Calculated properties

| compound | symmetry | theory | result |
|---|---|---|---|
| Cr₂MnNiO₆ | #146 | r2SCAN+U | magnetisation 0.85 T |
| As₃La₈Se₅ | #166 | r2SCAN+rVV10 | interband ε2 (3 eV) 4.5; interband ε2 (5 eV) 6.9 |